Computed values

Crystal  Symmetry  System  Theory  Lowest zone-center optical phonon frequency (negative if imaginary) [cm-1]
N$_2$TaV  Pmm2, orthorhombic  -  r2SCAN meta-GGA  242.8
Si$_4$Ti$_3$Zr  Pm, monoclinic  -  PET-OMAD-S (machine-learned potential)  161.1
HfO$_6$SnZn$_2$  R3, rhombohedral  -  DFT (PBE)  40.73
Cl$_5$Na$_3$Zn  I4/mcm, tetragonal  -  PET-OMat-S (machine-learned potential)  -78.05
hafnium germanate (HfGeO$_4$)  P$\bar{4}$m2, tetragonal  -  MACE-MPA-0 (machine-learned potential)  36.80
zirconium diselenide (ZrSe$_2$)  P$\bar{3}$m1, trigonal  -  optB88-vdW  96.97
TiW  Cmmm, orthorhombic  +1.5% uniaxial strain along [010]  DFT (PBEsol)  152.6
CuPdSn$_2$  Pnnm, orthorhombic  -  WC  45.43
Li$_6$O$_4$Zn  P4$_2$/nmc, tetragonal  +1.5% biaxial strain in the (001) plane, other dimensions held  PET-OMAD-S (machine-learned potential)  131.0
SiTaTi  P3$_2$12, trigonal  -  PET-OMat-S (machine-learned potential)  71.04
CTaTi  P3m1, trigonal  -  PET-OMat-S (machine-learned potential)  190.5
AlAsInP  Pmm2, orthorhombic  -  DFT (PBE)  79.51
Zn2SSe  P3m1  +2% uniaxial strain along [11-20]  SevenNet-0 (machine-learned potential)  67.51
AgAsBiI  R3m, rhombohedral  on the lattice of AgBiPI  r2SCAN+D4  54.03
zirconium disulfide (ZrS$_2$)  -  two-dimensional crystal, +1.2% uniaxial strain in its plane, at right angles to a shortest lattice vector  MACE-MPA-0 (machine-learned potential)  161.1
silica (SiO$_2$)  Fd$\bar{3}$m, cubic  +1% biaxial strain in the (111) plane  DFT (PBEsol)  -60.71
AlAs$_4$GaIn$_2$  P$\bar{4}$2m, tetragonal  -0.8% uniaxial strain along [001]  DFT (PBEsol)  49.25
As$_2$NbTa  Imm2, orthorhombic  +1% biaxial strain in the (001) plane  PET-OMat-S (machine-learned potential)  129.8
Ge$_2$O$_6$SnTi  Amm2, orthorhombic  -  SevenNet-l3i5 (machine-learned potential)  -185.8
AlBaHSi  P3m1, trigonal  -  DFT (PBEsol)  146.1
Ru2PtPd2Ni3  Pmm2  -  PET-OMat-S (machine-learned potential)  98.13
AlGaPSb  Pmm2, orthorhombic  -  DFT (PBEsol)  71.70
potassium sulfide (K$_2$S)  Fm$\bar{3}$m, cubic  -  PET-OMat-S (machine-learned potential)  120.7
barium aluminum tantalate (Ba$_2$AlTaO$_6$)  Fm$\bar{3}$m, cubic  -  DFT (PBE)  133.8